Computed values

Task: estimate the r²SCAN result for Co₂Ga₃Hf₃Rh (P6̄2m).
Answer: N(E_F) including spin-orbit coupling 0.64 per eV per atom

Task: estimate the r²SCAN result for Ca₈GaSn₂ (C2/m).
Answer: N(E_F) including spin-orbit coupling 0.45 per eV per atom

Task: estimate the r²SCAN result for La₂Pd₅Sb₃ (Cmc2₁).
Answer: N(E_F) including spin-orbit coupling 0.40 per eV per atom

Q: What does r2SCAN+rVV10 give for Ac₄Br₂NiRh (P2/m)?
A: The N(E_F) including spin-orbit coupling is 0.51 per eV per atom.